Simulation summary

Calculations on Al4CuIr3 (I4/mmm) (I4/mmm ordered phase, 42% dissimilar pairs) with HSEsol yield a density of states within about 0.4 eV of the Fermi level of 0.189 states/eV per atom.

Calculations on Ca2V2Ni11Pd (I4/mmm) with TM yield a density of states within about 0.4 eV of the Fermi level of 0.885 states/eV per atom.

Calculations on AgW6Se8 (R-3) with DFT (PBEsol) yield a density of states within about 0.4 eV of the Fermi level of 0.558 states/eV per atom, a shear modulus (Hill average) of 28.28 GPa, a Young's modulus (Hill average) of 75.32 GPa, an elastic constant C11 of 95.74 GPa, an elastic constant C12 of 46.75 GPa and an elastic constant C13 of 56.51 GPa.

Calculations on MoNb4Si3C8 (P3m1) (+1.6% equibiaxial strain in (0001)) with SOGGA (remark: doubtful: the average over energy may be far from the value at the Fermi level itself, and can even change the other way) yield a density of states within about 0.4 eV of the Fermi level of 0.466 states/eV per atom.